Calculated properties

freestanding (110)-oriented tetragonal Hf0.5Zr0.5O2 (P42/nmc) thin film with a thickness of 6 cation layers, hkl in the 3.6 × 3.6 × 5.2 Å setting, alternating-plane Hf/Zr ordering, each face carrying 1 × (3 O → 2 N) in a 26 Å² surface cell by r2SCAN+rVV10 (remark: not checked against measurements; it may have no barrier to the lower form; only metastable) -> surface stress along the 5.06 Å cell edge (tensile positive) -2.55 N/m, tension-positive surface stress at right angles to the cell's 5.06 Å side 1.61 N/m, absolute in-plane shear surface stress parallel to the 5.06 Å cell edge 0.48 N/m